DFT results

According to RPBE, P→Al substitution (P in place of Al) at the Σ3 (112)[11̄0] symmetric tilt GB in CsCl-structure IrAl (one solute per 0.88 nm² of boundary area) (remark: not checked against measurements) has a solute binding energy at the most stable site relative to a substitutional site in bulk IrAl, negative if bound of -0.88 eV.